formula; case; theory; remark; ΔE of reaction with adsorbates at infinite separation [eV]
AlH3Cl(a) → AlH2Cl(a) + H(a) on RuAl(110)-Al/Ru; -; rev-vdW-DF2; this method puts whole depositions too far uphill; -1.09
reaction H2* → 2 H* on Al-terminated θ-CuAl2(001) precovered with 7.5 I per nm²; slab area 1.46 × 10⁻¹⁴ cm² per cell; RPBE//rev-vdW-DF2; "not checked against measurements; the surface itself rearranges; may include a further rebuilding of the surface"; 0.40